DFT (r2SCAN) gives ThSi2-type YSi2 (+2.4% biaxial strain in the (001) plane) a density of electronic states g(E) within roughly 0.2 eV on either side of the Fermi level of 0.444 states/eV per atom, a total energy per atom referenced to zero strain of 3.134 meV atom⁻¹ and a mean biaxial stress (tension positive) of 0.180 GPa. DFT (PBEsol) predicts that Ta3Hf2W3 (space group Immm) has a density of electronic states g(E) within roughly 0.2 eV on either side of the Fermi level of 1.056 states/eV per atom. hybrid DFT (HSE06) predicts that Th2NiSnN2As2 (space group P-4m2) has a density of electronic states g(E) within roughly 0.2 eV on either side of the Fermi level of 0.027 states/eV per atom. MS-PBEl gives CrCoGe (space group P-62m) a density of electronic states g(E) within roughly 0.2 eV on either side of the Fermi level of 0.848 states/eV per atom, a spin polarization near EF of 46.59 % and a maximum spin magnetic moment on a single atom of 2.534 Bohr magnetons. LDA (VWN) predicts that Nb6MnMg (space group Pm-3) (-1.6% uniaxial strain along [111]) (remark: doubtful: the average over energy may be far from the value at the Fermi level itself, and can even change the other way) has a density of electronic states g(E) within roughly 0.2 eV on either side of the Fermi level of 0.766 states/eV per atom. WC gives MnAl2 (space group P4/mmm) (on the lattice of MnGa2) a density of electronic states g(E) within roughly 0.2 eV on either side of the Fermi level of 0.602 states/eV per atom, an average band velocity magnitude at EF of 3.554 10⁵ m/s, a spin polarization near EF of 3.65 % and a maximum spin magnetic moment on a single atom of 1.417 Bohr magnetons. DFT (PBEsol) predicts that Ir2Cu5 (space group R-3m) has a density of electronic states g(E) within roughly 0.2 eV on either side of the Fermi level of 0.542 states/eV per atom. r²SCAN+rVV10 gives HfPd5 (space group Cmmm) (on the lattice of MoPd5) a density of electronic states g(E) within roughly 0.2 eV on either side of the Fermi level of 0.364 states/eV per atom. DFT (r2SCAN) gives V3Mn4Si (space group Pmmm) (remark: doubtful) a density of electronic states g(E) within roughly 0.2 eV on either side of the Fermi level of 0.309 states/eV per atom, a spin polarization near EF of 73.90 % and a maximum spin magnetic moment on a single atom of 3.094 Bohr magnetons. rev-vdW-DF2 predicts that PtTa2S2Se4 (space group P3m1) (on the lattice of HfTa2S2Se4) has a density of electronic states g(E) within roughly 0.2 eV on either side of the Fermi level of 0.795 states/eV per atom. DFT (PBEsol) gives RuPt4NiGe4 (space group Amm2) a density of electronic states g(E) within roughly 0.2 eV on either side of the Fermi level of 0.496 states/eV per atom, an arithmetic mean of the Voigt and Reuss shear moduli of 57.19 GPa, a Hill-averaged Young's modulus of 155.8 GPa, a polycrystalline Poisson's ratio ν (Hill average) of 0.362, a polycrystalline longitudinal sound velocity of 4.436 km/s and a transverse acoustic velocity vT in polycrystalline form of 2.063 km/s. SCAN predicts that Ta4Pd (space group Fmmm) has a density of electronic states g(E) within roughly 0.2 eV on either side of the Fermi level of 1.050 states/eV per atom. r²SCAN+SOC gives Ti2AuAl (space group I4/mmm) (on the lattice of Hf2AuAl) a density of electronic states g(E) within roughly 0.2 eV on either side of the Fermi level of 0.638 states/eV per atom, a maximum spin magnetic moment on a single atom of 0.754 Bohr magnetons and a maximum absolute local orbital moment of 0.012 Bohr magnetons. rev-vdW-DF2 gives VTe2 (space group R3m) (at 1 GPa) a density of electronic states g(E) within roughly 0.2 eV on either side of the Fermi level of 0.519 states/eV per atom, an average band velocity magnitude at EF of 2.493 10⁵ m/s, a spin polarization near EF of -46.15 % and a maximum spin magnetic moment on a single atom of 0.810 Bohr magnetons. DFT-LDA predicts that MgCd2Hg2Te5 (space group C2/m) has a density of electronic states g(E) within roughly 0.2 eV on either side of the Fermi level of 0.445 states/eV per atom. DFT (r2SCAN) gives Zr2AuIn3 (space group R-3m) a density of electronic states g(E) within roughly 0.2 eV on either side of the Fermi level of 0.569 states/eV per atom.